Crystal	Symmetry	System	Theory	Substitution energy [eV]
Cu2HgSiSe2Te2	Fmm2, no. 42	Sb substituting for Hg, on 1 of 4 sublattice sites	DFT (PBEsol)	1.00